Simulation summary

Calculations on the point defect Ca(C) in 3C-SiC (charge state +3, 1 unpaired electron, off-center Ca, free-carrier scattering neglected, defect concentration 1×10²⁰ cm⁻³) with PBEsol (partly with r²SCAN force constants) + T-matrix and Boltzmann transport (remark: the same calculation in r2SCAN missed its lab check on dopants that give free carriers; the defect's scattering is probably a little low; leaves out scattering by the defect's spin or reorientation; from a small supercell, whose images affect the defect strongly) yield a mean defect-induced phonon scattering rate at 2 THz of 1.1 ns⁻¹, a mean defect-induced phonon scattering rate at 3 THz of 100 ns⁻¹, a mean defect-induced phonon scattering rate at 4 THz of 59 ns⁻¹, a mean defect-induced phonon scattering rate at 6 THz of 150 ns⁻¹, a mean defect-induced phonon scattering rate at 8 THz of 200 ns⁻¹ and a mean defect-induced phonon scattering rate at 12 THz of 190 ns⁻¹. With HSE06 (partly with r²SCAN force constants) + T-matrix and Boltzmann transport, we obtain for the point defect Sb(B) in cubic BAs (net charge +1, 1 unpaired e⁻, 1E20 defects/cc, free-carrier scattering omitted) (remark: the same calculation in r2SCAN missed its lab check on dopants that give free carriers; leaves out scattering by the defect's spin or reorientation; from a small supercell, whose images affect the defect strongly) a mean defect-induced phonon scattering rate at 1.5 THz of 14 ns⁻¹, a mean defect-induced phonon scattering rate at 2 THz of 330 ns⁻¹, a mean defect-induced phonon scattering rate at 3 THz of 36 ns⁻¹, a mean defect-induced phonon scattering rate at 4 THz of 63 ns⁻¹, a mean defect-induced phonon scattering rate at 6 THz of 68 ns⁻¹ and a mean defect-induced phonon scattering rate at 8 THz of 68 ns⁻¹. With PBEsol (partly with r²SCAN force constants) + T-matrix and Boltzmann transport, we obtain for a vacancy on Ga's site in beta-Ga2O3 [C2/m] (octahedral Ga site, charge -3, no free-carrier scattering, 1e20 defects/cm³) (remark: the same calculation in r2SCAN missed its lab check on dopants that give free carriers; the defect's scattering is probably a little low; a lower structure may have been missed; this charge state may not be the stable one) a mean defect-induced phonon scattering rate at 1.5 THz of 7.9 ns⁻¹, a mean defect-induced phonon scattering rate at 2 THz of 32 ns⁻¹, a mean defect-induced phonon scattering rate at 3 THz of 130 ns⁻¹, a mean defect-induced phonon scattering rate at 4 THz of 130 ns⁻¹ and a mean defect-induced phonon scattering rate at 6 THz of 160 ns⁻¹. Calculations on the point defect S(Si) in Si (1×10²⁰ cm⁻³ of defects in the +2 charge state, neglecting phonon-carrier scattering) with PBEsol (partly with r²SCAN force constants) + T-matrix and Boltzmann transport (remark: the same calculation in r2SCAN missed its lab check on dopants that give free carriers; from a small supercell, whose images affect the defect strongly) yield a mean defect-induced phonon scattering rate at 1 THz of 0.034 ns⁻¹, a mean defect-induced phonon scattering rate at 1.5 THz of 0.18 ns⁻¹, a mean defect-induced phonon scattering rate at 2 THz of 0.64 ns⁻¹, a mean defect-induced phonon scattering rate at 3 THz of 9.5 ns⁻¹, a mean defect-induced phonon scattering rate at 4 THz of 49 ns⁻¹ and a mean defect-induced phonon scattering rate at 6 THz of 26 ns⁻¹. Calculations on the point defect Oᵢ in β-Si₃N₄ (1×10²⁰ cm⁻³ of defects in the -2 charge state, neglecting phonon-carrier scattering) with PBEsol (partly with r²SCAN force constants) + T-matrix and Boltzmann transport (remark: the same calculation in r2SCAN missed its lab check on dopants that give free carriers; the defect's scattering is probably a little low; this method makes the pure crystal's conductivity far too high) yield a mean defect-induced phonon scattering rate at 2 THz of 0.60 ns⁻¹, a mean defect-induced phonon scattering rate at 3 THz of 6.5 ns⁻¹, a mean defect-induced phonon scattering rate at 4 THz of 12 ns⁻¹, a mean defect-induced phonon scattering rate at 6 THz of 130 ns⁻¹, a mean defect-induced phonon scattering rate at 8 THz of 130 ns⁻¹ and a mean defect-induced phonon scattering rate at 12 THz of 120 ns⁻¹. With r²SCAN + T-matrix and Boltzmann transport, we obtain for Cl on P's site in zinc-blende BP [F-43m] (charge +2, no free-carrier scattering, 1e20 defects/cm³) (remark: this method missed its lab check on dopants that give free carriers) a mean defect-induced phonon scattering rate at 1.5 THz of 0.37 ns⁻¹, a mean defect-induced phonon scattering rate at 2 THz of 1.4 ns⁻¹, a mean defect-induced phonon scattering rate at 3 THz of 15 ns⁻¹, a mean defect-induced phonon scattering rate at 4 THz of 490 ns⁻¹, a mean defect-induced phonon scattering rate at 6 THz of 55 ns⁻¹ and a mean defect-induced phonon scattering rate at 8 THz of 92 ns⁻¹. Calculations on interstitial Ta in wurtzite AlN [P63mc] (charge +5, no free-carrier scattering, 1e20 defects/cm³) with PBEsol (partly with r²SCAN force constants) + T-matrix and Boltzmann transport (remark: the same calculation in r2SCAN missed its lab check on dopants that give free carriers; the defect's scattering is probably a little low) yield a mean defect-induced phonon scattering rate at 2 THz of 26 ns⁻¹, a mean defect-induced phonon scattering rate at 3 THz of 130 ns⁻¹, a mean defect-induced phonon scattering rate at 4 THz of 200 ns⁻¹, a mean defect-induced phonon scattering rate at 6 THz of 240 ns⁻¹, a mean defect-induced phonon scattering rate at 8 THz of 310 ns⁻¹ and a mean defect-induced phonon scattering rate at 12 THz of 400 ns⁻¹. With HSE06 (partly with r²SCAN force constants) + T-matrix and Boltzmann transport, we obtain for the point defect Ta(Ga) in Ga1 In1 O4 Zn1 [R3m] (ordered approximant, net defect charge +2 e, 1×10²⁶ defects/m³, e-ph scattering omitted) (remark: the same calculation in r2SCAN missed its lab check on dopants that give free carriers; the defect's scattering is probably a little low; the real, disordered material conducts heat much less well) a mean defect-induced phonon scattering rate at 0.5 THz of 0.025 ns⁻¹, a mean defect-induced phonon scattering rate at 1 THz of 0.45 ns⁻¹, a mean defect-induced phonon scattering rate at 1.5 THz of 2.9 ns⁻¹, a mean defect-induced phonon scattering rate at 2 THz of 13 ns⁻¹, a mean defect-induced phonon scattering rate at 3 THz of 49 ns⁻¹ and a mean defect-induced phonon scattering rate at 4 THz of 59 ns⁻¹. Calculations on B on In's site in zinc-blende InAs [F-43m] (neutral, 1e20 defects/cm³) with r²SCAN + T-matrix and Boltzmann transport (remark: this method missed its lab check; the host's gap nearly or wholly closes in this functional) yield a mean defect-induced phonon scattering rate at 0.5 THz of 0.13 ns⁻¹, a mean defect-induced phonon scattering rate at 1 THz of 3.7 ns⁻¹, a mean defect-induced phonon scattering rate at 1.5 THz of 35 ns⁻¹ and a mean defect-induced phonon scattering rate at 2 THz of 70 ns⁻¹. Calculations on the point defect F(C) in C [Fd3̄m] (neutral charge state, 1 unpaired electron, defect concentration 1 × 10²⁰ cm⁻³) with PBEsol (partly with r²SCAN force constants) + T-matrix and Boltzmann transport (remark: the same calculation in r2SCAN missed its lab check; leaves out scattering by the defect's spin or reorientation; from a small supercell, whose images affect the defect strongly) yield a mean defect-induced phonon scattering rate at 4 THz of 0.72 ns⁻¹, a mean defect-induced phonon scattering rate at 6 THz of 5.9 ns⁻¹, a mean defect-induced phonon scattering rate at 8 THz of 170 ns⁻¹, a mean defect-induced phonon scattering rate at 12 THz of 160 ns⁻¹, a mean defect-induced phonon scattering rate at 16 THz of 130 ns⁻¹ and a mean defect-induced phonon scattering rate at 24 THz of 110 ns⁻¹. Calculations on the point defect As(Al) in corundum (Al₂O₃) (off-centre As configuration, q = -2, n_def = 1 × 10^20 cm^-3, phonon–electron scattering omitted) with r²SCAN + T-matrix and Boltzmann transport (remark: this method missed its lab check on dopants that give free carriers; the defect's scattering is probably a little low) yield a mean defect-induced phonon scattering rate at 2 THz of 2.6 ns⁻¹, a mean defect-induced phonon scattering rate at 3 THz of 17 ns⁻¹, a mean defect-induced phonon scattering rate at 4 THz of 190 ns⁻¹, a mean defect-induced phonon scattering rate at 6 THz of 350 ns⁻¹, a mean defect-induced phonon scattering rate at 8 THz of 230 ns⁻¹ and a mean defect-induced phonon scattering rate at 12 THz of 260 ns⁻¹. Calculations on the point defect Niᵢ in monoclinic HfO₂ [P2₁/c] (1×10²⁰ cm⁻³ of defects in the +2 charge state, neglecting phonon-carrier scattering) with PBEsol (partly with r²SCAN force constants) + T-matrix and Boltzmann transport (remark: the same calculation in r2SCAN missed its lab check on dopants that give free carriers; the defect's scattering is probably a little low; the host's anharmonic force constants fit less well than usual) yield a mean defect-induced phonon scattering rate at 1.5 THz of 3.2 ns⁻¹, a mean defect-induced phonon scattering rate at 2 THz of 8.2 ns⁻¹, a mean defect-induced phonon scattering rate at 3 THz of 44 ns⁻¹, a mean defect-induced phonon scattering rate at 4 THz of 73 ns⁻¹, a mean defect-induced phonon scattering rate at 6 THz of 110 ns⁻¹ and a mean defect-induced phonon scattering rate at 8 THz of 93 ns⁻¹.